First-principles data

The (11-20) surface plane of ordered Mg0.2Zn0.8S (R3m, rhombohedral) (7.8 Å film) was studied in DFT (LDA), where its ionisation energy equals 6.28 eV.

IrPd (P4/mmm, tetragonal) was studied in DFT-PBE, where its mean atomic volume equals 14.8 Å³/atom.

The (11-20) surface plane of InAl2P2As (P3m1, trigonal) (8.0 Å film) was studied in HSE06@PBE, where its ionisation energy equals 5.77 eV.

Within vdW-DF-C09, the (110) surface plane of zinc-blende BP (20.9 Å film) is found to have a calculated bandgap of 0.39 eV. Measurements on bulk BP (adamantine, F-43m) find a band gap of 2.0 eV (300 K).

The (010) surface plane of CoNiCu (Imm2, orthorhombic) (5.3 Å film) was studied in DFT-PBE (remark: doubtful: it includes the strain energy of another functional's geometry), where its surface energy equals 2.45 J m⁻².

Within DFT-PBEsol, the (11-20) surface plane of ordered PbS0.6Se0.4 (R-3m, rhombohedral) (4.2 Å film) is found to have an electron affinity of 3.18 eV.

V_O (q = 0) (site 3 of 4) in Ga2Al2SnO8 (C2/m, monoclinic) (39-atom cell) was studied in BLYP+D3(BJ), where its calculated largest spacing between adjacent energy levels near the Fermi level equals 1.868 eV and its calculated energy gap between occupied and unoccupied states equals 1.868 eV.

Within DFT-PBE, Fe4Ni3PdB8 (Cm) (remark: doubtful) is found to have a density of electronic states g(E) within roughly 0.4 eV on either side of the Fermi level of 0.464 states/eV per atom.

A (001) thin film of Fe2Co (about 12 Å thick ({110} on the underlying cubic axes), with Mo for the outermost Fe) was studied in DFT-PBEsol, where its net magnetic moment μ equals 1.36 μ_B/atom.

Within DFT-r2SCAN, the (10-10) surface plane of CsCaBr3 (P63/mmc, hexagonal) (13.4 Å film) is found to have an ionisation energy of 6.39 eV.

V_O (q = 0) (next to 1 Ti) in macedonite (PbTiO3) (30-atom cell, from the pure elements) was studied in DFT-PBEsol, where its E_form equals 4.97 eV.

A neutral Te vacancy (site 2 of 4) in BiSbSeTe2 (Cm) (30-atom cell, from the pure elements) was studied in PBE+D3(BJ), where its E_form equals 1.70 eV.

V_Ag (q = 0) in scheelite-type AgReO4 (48-atom cell, from the pure elements) was studied in BLYP (remark: doubtful: it includes the strain energy of another functional's geometry), where its E_form equals 1.64 eV.

Within DFT-r2SCAN, V_O (q = 0) (site 4 of 5) in a sheet of Nb2O5 (28-atom cell) is found to have a max. atomic spin moment ms of 0.786 μB.

Within PBE+D3(BJ), a sheet of HfZrN2I2 (R3m) (1 layer) is found to have a mean nearest-neighbour distance of 2.451 Å, a thickness excluding van der Waals radii of 6.946 Å and a unit-cell parameter a of 3.692 Å.

Within MACE-MPA-0 (machine-learned potential), the (001) surface plane of MoGeSi (Cmcm, orthorhombic) (11.6 Å film) is found to have a surface energy of 1.53 J m⁻².

Within DFT-PBEsol, α-cristobalite SiO2 (P41212) is found to have a calculated bandgap of 5.64 eV. When SiO2 (amorphous) is measured, the band gap is 8.9 eV (approximate).

Within DFT-PBE, the (010) surface plane of Ni2AlAs (Pmc21, orthorhombic) (17.0 Å film) is found to have a WF of 4.65 eV.

The (110) surface plane of fluorite-type PtAl2 (Fm-3m, cubic) (10.4 Å film) was studied in MACE-MPA-0 (machine-learned potential), where its surface energy equals 1.15 J m⁻².

Within DFT-PBEsol, Al_Mg (site 2 of 3) in ordered Mg0.5Zn0.5O (P3m1, trigonal) (16.7% Al) (remark: doubtful) is found to have a total magnetic moment per cell of 0.157 μB and a max. atomic spin moment ms of 0.024 μB.

Within DFT-PBEsol, Ba2HfZrO6 (P4/mmm, tetragonal) is found to have a one-third of the trace of the high-frequency dielectric tensor of 4.837.

Ti (Cmcm) was studied in DFT (LDA), where its density of electronic states g(E) within roughly 0.4 eV on either side of the Fermi level equals 1.283 states/eV per atom.

Within DFT (LDA), a sheet of BiSbSTe2 (R3m) (2 layers) is found to have a calculated min. direct gap of 0.376 eV.

The (11-20) surface plane of CaCuP (P63/mmc, hexagonal) (8.0 Å film) was studied in DFT-r2SCAN, where its ionisation energy equals 3.68 eV.

The (110) surface plane of ordered Mg0.5Cd0.5Se (Pmn21, orthorhombic) (7.6 Å film) was studied in DFT-PBE, where its electron affinity equals 4.41 eV.

Within DFT-PBE, the (10-11) surface plane of R8 Si (15.1 Å film, hydrogen-capped) is found to have an electron affinity of 3.99 eV.

Within SevenNet-l3i5 (machine-learned potential), CoNiSi4 (R-3m, rhombohedral) is found to have a mean atomic volume of 13.0 Å³/atom.

Te_P (site 2 of 4) in In3Ga2P4As (Cm, monoclinic) (1 in 12) was studied in DFT-PBE, where its unit-cell parameter a equals 7.259 Å, its unit-cell parameter b equals 4.179 Å, its unit-cell parameter c equals 17.08 Å, its mean dopant-site bond length (CN = 4) equals 2.828 Å and its relative change in volume per atom equals 3.339 %.

The (001) surface plane of NaCl-type CsI (3.8 Å film) was studied in DFT-PBE, where its calculated min. direct gap equals 3.846 eV. When CsI (Pm-3m) is measured, the band gap is 6.0 eV (approximate, undoped).

TaNbSi2C4 (P3m1, trigonal) was studied in DFT-PBEsol, where its unit-cell parameter a equals 3.186 Å and its unit-cell parameter c equals 11.05 Å.

A two-dimensional (2D) nanosheet of HfSSe (Cm, monoclinic) (1 layer) was studied in DFT (LDA), where its calculated min. direct gap equals 0.756 eV.

As_In (q = 0) in InAlAsSb (Pmm2, orthorhombic) (32-atom cell, from the pure elements) was studied in DFT-PBE, where its E_form equals 1.20 eV.